First-principles data

formula, space group, case, theory, remark, E_surf [J/m2], experiment
SiO2, Cmc21, "(110) surface, another cut", r2SCAN+rVV10, may be polar, 1.67, SiO2 (phase not stated): mean surface energy = 0.287 J/m² (surface free energy in vacuo)
Rh2NaH7(010), Cmmm, another cut, r2SCAN meta-GGA, -, 0.75, -